Y5Cu2Sb in #140
functional: DFT (r2SCAN)
shear modulus: 24.7 GPa
Young's modulus: 65.7 GPa
Poisson ratio: 0.33
density: 5.70 g/cm³
hydrostatic bulk modulus: 63.9 GPa
universal anisotropy index: 0.90

CaInF6 in #225
functional: DFT (r2SCAN)
magnetisation: 0.073 T
spin polarisation at Fermi level: -100 %

Ca3CuZn8 in R3m
functional: DFT (r2SCAN)
interband ε2 (3 eV): 7.9
interband ε2 (5 eV): 4.1

Ag2SbF8 in #12
functional: hybrid DFT (HSE06)
calculated gap of one spin: 3.76 eV

Ba3Zn8 in Immm
functional: DFT (r2SCAN)
calculated band gap: 0.00 eV

Tl2MgPu3O12 in #12
functional: DFT (r2SCAN)
nearest neighbours (Pu–O): 1.83 Å
nearest neighbours (Mg–O): 2.06 Å
nearest neighbours (Tl–O): 2.82 Å

Ba2RhAu in #11
functional: DFT (r2SCAN)
mean Bader charge (Ba): 1.15 e
mean Bader charge (Rh): -1.21 e
mean Bader charge (Au): -1.08 e

SrO3 in Aea2
functional: r2SCAN shifted to the HSE06 gap
onset of direct absorption at 1 per μm: 5.00 eV
calculated onset above band gap: 0.52 eV
onset of direct absorption at 10 per μm: 5.69 eV
direct absorption at 589 nm: 0.00 per μm
efficiency of an ideal solar cell 0.5 μm thick by direct absorption: 0.0 %

HfCo5B2 in Immm
functional: DFT (r2SCAN)
nearest neighbours (Co–B): 2.09 Å
nearest neighbours (Hf–B): 2.60 Å

Sr6Bi2PI3 in #12
functional: r2SCAN+rVV10
volume: 38.3 Å³/atom

Hg2PaBr5 in I4/mmm
functional: r2SCAN+rVV10
resistivity times mean free path along worst axis: 819 ×10⁻¹⁶ Ω m²

WNi12Al3 in #123
functional: DFT (r2SCAN)
resistivity times mean free path along worst axis: 65.8 ×10⁻¹⁶ Ω m²
spin polarisation of current: 13 %